- InGa2BN4 [Cm], under 5 GPa pressure: HSE06@PBE calculated band gap 2.37 eV
- Ba2ZrTiO6 [Pmm2]: PBE lattice constant a 4.139 Å, lattice constant b 8.179 Å, lattice constant c 4.215 Å, density 5.932 g/cm³, mean distance to the nearest neighbour 2.152 Å, shortest distance from Ti to its first shell of neighbours 1.819 Å
- MgMnF4 [Cmmm], [010] axis strained uniaxially by +1%: BLYP+U net magnetic moment 0.83 μB per atom
- NaP2BiSe6 [P2_1], +0.5% biaxial strain parallel to (001): PBE lattice constant a 7.083 Å, lattice constant b 7.641 Å, lattice constant c 9.986 Å, density 4.722 g/cm³, mean distance to the nearest neighbour 2.361 Å, shortest distance from Bi to its first shell of neighbours 2.877 Å
- Ru5Ni [P-6m2]: PBE calculated band gap 0.00 eV
- MnBr2, sheet, +0.5% biaxial strain in its plane: PBE (remark: without LO-TO splitting) highest zone-center phonon frequency 216 cm⁻¹
- AgCuAl3 [P3m1]: PBE density of states within about 0.4 eV of the Fermi level 0.280 states/eV per atom
- MgZn2O3 [Imm2]: LDA (remark: without LO-TO splitting) highest zone-center phonon frequency 562 cm⁻¹